First-principles data

| Compound | Symmetry | System | Functional | Calculated bandgap [eV] |
|---|---|---|---|---|
| Mg4IrPtIn2 | P-6m2, No. 187 | - | hybrid DFT (HSE06) | 0.0 |
| Nb2AuAl3 | R-3m | on the lattice of Nb2NiAl3 | DFT (r2SCAN) | 0.0 |